We ran r2SCAN+rVV10//rev-vdW-DF2 on adsorbed (CH3)3CNH2 on Ir(111) with preadsorbed NH at 7.8 per nm² (periodic surface cell of 1.03 square nanometres) (remark: the same calculation in rev-vdW-DF2 missed its lab check on clean surfaces; the layer has a lower arrangement that the search missed; it binds differently on the clean surface) and found that its change in adsorption energy from the clean surface (positive if weaker) is 1.11 eV.
We ran RPBE//rev-vdW-DF2 on Ru(C6H6)(chd) adsorbed on Ru(10-15) precovered with 5.9 CO per nm² (1.69 nm² cell, chd: 1,3-cyclohexadiene) (remark: the same calculation in rev-vdW-DF2 missed its lab check on clean surfaces; an adsorbate's ring lies on the surface, and has nearly left its metal; an adsorbed state may be short-lived) and found that its change in adsorption energy from the clean surface (positive if weaker) is 0.96 eV.
We ran r2SCAN+rVV10//rev-vdW-DF2 on RhH(CO)4 adsorbed on Rh(111) precovered with 7.9 O per nm² (1.01 nm² cell) (remark: the same calculation in rev-vdW-DF2 missed its lab check on clean surfaces; a ligand is bound by another atom than usual; the layer rearranges into a higher form than its reference, and a lower one may exist; an adsorbed state may be short-lived; it may split as it lands; a bond is so stretched that an adsorbate may be little more than its pieces; the search may have missed a lower arrangement of the layer; the slab's lower magnetic state isn't used; it binds differently on the clean surface) and found that its change in adsorption energy from the clean surface (positive if weaker) is 1.98 eV.
We ran RPBE//rev-vdW-DF2 on SiHI2 on Ni/Si-terminated NiSi(111) with 8.6 preadsorbed CO per nm² (periodic surface cell of 1.16 square nanometres) (remark: the same calculation in rev-vdW-DF2 missed its lab check on clean surfaces; the layer rearranges into a higher form than its reference, and a lower one may exist; an adsorbed state may be short-lived) and found that its change in adsorption energy from the clean surface (positive if weaker) is 2.27 eV.
When AlH3(N(CH3)3) adsorbed on Al-terminated RuAl(100) precovered with 3.1 (Cp) per nm² (periodic surface cell of 1.61 square nanometres) is calculated with RPBE//rev-vdW-DF2 (remark: the same calculation in rev-vdW-DF2 missed its lab check on clean surfaces; the clean surface's cell may differ in width), the change in adsorption energy from the clean surface (positive if weaker) is 1.50 eV.
When Al(CH3)3 adsorbed on Mo(321) precovered with 10.8 F per nm² (1.11 nm² cell) is calculated with optB88-vdW//rev-vdW-DF2 (remark: the same calculation in rev-vdW-DF2 missed its lab check on clean surfaces; a pose with a barely broken bond is lower; an adsorbed state may be short-lived; it may split as it lands; it binds differently on the clean surface), the change in adsorption energy from the clean surface (positive if weaker) is 1.61 eV.
We ran RPBE//rev-vdW-DF2 on Si2H6 on silicon-terminated tetragonal MoSi2(112) with a pre-existing (CH3)3CN coverage of 2.4 per nm² (periodic surface cell of 1.65 square nanometres) (remark: the same calculation in rev-vdW-DF2 missed its lab check on clean surfaces; the clean surface's cell may differ in width) and found that its change in adsorption energy from the clean surface (positive if weaker) is 0.02 eV.
When adsorbed Co(NO) on CoAl(110) (mixed Al/Co termination, O precoverage 11.0 nm⁻²) (periodic surface cell of 0.91 square nanometres) is calculated with optB88-vdW//rev-vdW-DF2 (remark: the same calculation in rev-vdW-DF2 missed its lab check on clean surfaces; it binds differently on the clean surface), the change in adsorption energy from the clean surface (positive if weaker) is 0.12 eV.